We ran DFT (PBEsol) on tetragonal AgCu2Al (P4mm) and found that its lowest optical phonon at the zone centre (negative if imaginary) is 119.0 cm⁻¹.
When the (010) surface of AgInSTe (Cc) (13.0 Å film) is calculated with MS1, the ionization potential is 5.5 eV.
We ran MACE-MPA-0 (machine-learned potential) on hexagonal Nb4InC2Bi (P-6m2) and found that its shear modulus (Hill average) is 62.27 GPa, its Young's modulus (Hill average) is 164.1 GPa, its elastic constant C11 is 233.9 GPa, its elastic constant C12 is 101.9 GPa, its elastic constant C13 is 106.9 GPa and its elastic constant C33 is 249.0 GPa.
We ran DFT (PBEsol) on a film, in (100) orientation, of YRu2GeSi (roughly 8 Å in thickness, outermost Ru sites occupied by Ni) and found that its work function is 4.2 eV.
When ZrTiAs (I4/mmm) is calculated with r2SCAN meta-GGA, the lattice constant a is 3.779 Å, the lattice constant c is 14.86 Å, the density is 6.696 g/cm³, the mean distance to the nearest neighbour is 2.713 Å and the mean distance from Zr to its 5 nearest neighbours is 2.788 Å. Experimentally, ZrTiAs (I4/mmm) has a = 3.793, c = 14.802 Å (La2Sb type).
We ran HSE06 hybrid DFT on the (001) surface of Ag6Al (C2/m) (6.3 Å film) and found that its computed band gap is 0.0 eV.
When orthorhombic Nb2WMo4 (Fmm2) is calculated with HSE06 hybrid DFT, the computed band gap is 0.0 eV.
When tetragonal La3Cu(110) surface (P4/mmm) (film thickness 12.8 Å) is calculated with r²SCAN+SOC, the density of states within about 0.2 eV of the Fermi level is 1.334 states/eV per atom.